Computed values

rev-vdW-DF2 run on ScBeCH (R-3m) finished: formation energy = -0.56 eV per atom
r²SCAN+rVV10 run on Mg₇Cs₄Ge₆Sb₁₀ (R3c) finished: formation energy = -0.34 eV per atom